{"formula": "B3PAsSb", "sg": "P3m1", "case": "at 2 GPa", "xc": "sX-LDA", "mean atomic volume [A^3/atom]": 13.7}